PBEsol predicts that lithium zinc thiophosphate (space group I-4) (under 3 GPa) has a theoretical direct gap E_g,dir of 2.912 eV.